Computed values

Calculations on Ru3Co2Ga5 (space group R-3m) with DFT-PBE (remark: doubtful) yield a density of states within about 0.2 eV of the Fermi energy of 0.564 states/eV per atom.
With DFT-PBE, we obtain for Sn (space group Fm-3m) a density of states within about 0.2 eV of the Fermi energy of 0.548 states/eV per atom, a Fermi velocity averaged over the Fermi surface of 14.50 10⁵ m/s, a direction-averaged Drude plasma frequency of 10.55 eV, a ρ × λ (directional average) of 6.668 10⁻¹⁶ Ω m² and an energy relative to the diamond cubic phase of 63.14 meV/atom.
Calculations on Ni3Cu3Sn2 (space group Pmm2) (-0.5% biaxial strain in the (001) plane) with DFT-PBEsol yield a density of states within about 0.2 eV of the Fermi energy of 0.545 states/eV per atom, an E_strain of 0.405 meV/atom and a mean biaxial stress (tension positive) of -1.041 GPa.
Calculations on KCu3MnS4 (space group P-43m) with optB86b-vdW yield a density of states within about 0.2 eV of the Fermi energy of 0.602 states/eV per atom, an electron spin polarization in an energy window around E_F of 100 % and a highest spin moment of any atom of 2.661 Bohr magnetons.